First-principles data

crystal, symmetry, system, functional, remark, change in the fault energy per 1% of sites (estimated for a dilute random solution) [mJ/m²]
Ti, P63/mmc, Al on Ti's site at the I2 stacking fault on (0001), r²SCAN, this method missed its lab check; this method probably overstates the magnetism, -16.1